{"compound": "Nd2Te", "space_group": "I4/mmm", "method": "r2SCAN+rVV10", "bulk elastic modulus [GPa]": 64}
{"compound": "thiospinel nickel cobalt sulfide", "method": "r2SCAN meta-GGA", "bulk elastic modulus [GPa]": 135}
{"compound": "AlCoFe2", "space_group": "Immm", "method": "r2SCAN meta-GGA", "bulk elastic modulus [GPa]": 158}
{"compound": "cobalt hexafluorozirconate", "space_group": "R-3", "method": "r2SCAN+rVV10", "bulk elastic modulus [GPa]": 22}